compound & space group & system & method & enthalpy relative to the I4/mmm phase [meV atom⁻¹] \\
\hline
BaPd2As2 & C2/m & at 3 GPa & optPBE-vdW & -20.31 \\